Simulation summary

r²SCAN+U run on rubidium strontium plutonium chloride RbSrPuCl₆ (#163) finished: m(Pu) = 4.72 μ_B
r²SCAN+U run on Ba₂CuZnMn₂F₁₄ (#15) finished: m(Cu) = -0.76 μ_B, m(Mn) = 3.26 μ_B